{"formula": "4H-SiC (P63mc) with B on 2.08% of the Si sites (1.0×10²¹ cm⁻³)", "case": "periodic array of neutral dopants, site beside 4 C (hexagonal), at the undoped r2SCAN lattice, site symmetry 3m, no spin-orbit coupling", "xc": "HSE06 on r2SCAN geometries", "remark": "not checked against measurements; another form is close in energy, and other methods may prefer it", "VBM position above EF in the charged, jellium-compensated undoped cell with the same hole count [eV]": 0.183}
{"formula": "crystalline InAs (F-43m) containing 6.25 C_As impurities per hundred As sites (1.1×10²¹ cm⁻³)", "case": "periodic dopant array, charge state q = 0, cell fixed to the undoped r2SCAN+rVV10 lattice, no SOC", "xc": "TASK on r2SCAN geometries", "remark": "not checked against measurements", "valence band maximum relative to the Fermi level [eV]": 0.275, "height of the conduction-band minimum (CBM) above the Fermi energy [eV]": 0.756}
{"formula": "Ge (Fd-3m) with Al on 3.12% of the Ge sites (1.4×10²¹ cm⁻³)", "case": "periodic array of neutral dopants, at the undoped r2SCAN lattice, no spin-orbit coupling, conduction band edge taken at L", "xc": "TASK on r2SCAN geometries", "remark": "not checked against measurements", "distance of the Fermi level below the top of the valence band when as many holes are added to the undoped host's rigid bands [eV]": 0.543, "Fermi-level DOS of the undoped crystal in the rigid-band approximation (RBA) at the same hole density p [per eV per cm³]": 4.4e+21}
{"formula": "F-43m GaAs containing 8.1×10²⁰ cm⁻³ of Mg_Ga defects (3.7% of Ga sites)", "case": "neutral dopants in a periodic supercell, undoped r2SCAN lattice parameters, without SOC", "xc": "LAK on r2SCAN geometries", "remark": "not checked against measurements", "VBM position above EF in the charged, jellium-compensated undoped cell with the same hole count [eV]": 0.246}